Simulation summary

monoclinic P2Cl4 (P2_1/c) by rev-vdW-DF2 → density 2.10 g/cm³, energy above competing phases 36 meV/atom
defect chalcopyrite Ga2CdTe4 (I-4) by r2SCAN → density 5.51 g/cm³, cohesive energy 2.73 eV/atom; vs expt.: density 5.77 g/cm³ (defect chalcopyrite)
monoclinic Au2IrBa5 (C2/c) by r2SCAN → density 6.68 g/cm³, energy above competing phases 40 meV/atom, cohesive energy 3.49 eV/atom, states at Fermi level 0.54 per eV per atom
KCaCuMg2V3O12 (C2/c) by r²SCAN+U → density 3.45 g/cm³
monoclinic V5O12 (P2_1/c) by r²SCAN+U → density 2.97 g/cm³, energy above competing phases 28 meV/atom
tetragonal Al2MnTe4 (I-42m) by r²SCAN+rVV10 → density 4.70 g/cm³, energy above competing phases 11 meV/atom, cohesive energy 3.53 eV/atom
olivine-type Cd2GeO4 (Pnma) by r²SCAN+rVV10 → density 6.31 g/cm³, energy above competing phases -19 meV/atom, cohesive energy 4.20 eV/atom; vs expt.: density 6.4 g/cm³ (olivine, direct density measurement)
CuAlTeS (Cc) by r2SCAN → density 4.62 g/cm³, energy above competing phases 45 meV/atom, cohesive energy 3.83 eV/atom
Sc2Pt6B (R-3m) by r2SCAN → density 15.40 g/cm³, energy above competing phases 34 meV/atom, cohesive energy 6.39 eV/atom, states at Fermi level 0.33 per eV per atom
orthorhombic Mg5Te4S (Immm) by r2SCAN → density 4.49 g/cm³, energy above competing phases 106 meV/atom, cohesive energy 3.14 eV/atom
tetragonal VZn2O4 (P4_122) by r²SCAN+rVV10 → density 5.57 g/cm³, energy above competing phases 17 meV/atom, cohesive energy 4.90 eV/atom; vs expt.: VZn2O4 (Fd-3m): density 5200 kg/m³
orthorhombic ZrAsTe (Immm) by r²SCAN+rVV10 → density 7.15 g/cm³, cohesive energy 4.88 eV/atom, states at Fermi level 0.09 per eV per atom
monoclinic Th2C2Bi (C2/c) by r2SCAN → density 10.19 g/cm³, energy above competing phases -67 meV/atom, cohesive energy 6.49 eV/atom, states at Fermi level 0.20 per eV per atom
cubic Al16Ni7Ti6 (Fm-3m) by r2SCAN → density 4.64 g/cm³, energy above competing phases -29 meV/atom, cohesive energy 4.68 eV/atom, states at Fermi level 0.35 per eV per atom
cubic BiIn8As7 (F-43m) by r²SCAN+rVV10 → density 5.86 g/cm³, energy above competing phases 24 meV/atom, cohesive energy 3.12 eV/atom, states at Fermi level 0.00 per eV per atom
CaMgNi4 (F-43m) by r2SCAN → density 5.93 g/cm³, energy above competing phases 7 meV/atom, cohesive energy 3.87 eV/atom, states at Fermi level 0.71 per eV per atom